DFT results

When Sn2PbSi (R3m) (-1% uniaxial strain along [0001]) is calculated with r2SCAN+D3(BJ), the computed band gap Eg is 0.00 eV.

We ran PBEsol on KLaHfPbO6 (F-43m, #216) and found that its computed band gap Eg is 2.70 eV.